Computed values

normal Si–Si bond in the vicinity of the Si(001)-SiO2 interface (model no. 3), 1.6 Å into the Si from interface 1, total charge 0, reaction: Si-Si + NH3 → Si-NH2 + H-Si / DFT-r2SCAN (remark: one path at one site in one model; not checked against measurements) / reaction energy (final less initial state): 1.07 eV
an O vacancy near the interface of SiO2 on Si0.75Ge0.25(001) strained to Si, 0.1 Å into the amorphous SiO2 from interface 1, total charge +1, reaction: Si-H-Si → Si-Si + H on a nearby anion / HISS (remark: one path at one site in one model; not checked against measurements) / reaction energy (final less initial state): 0.82 eV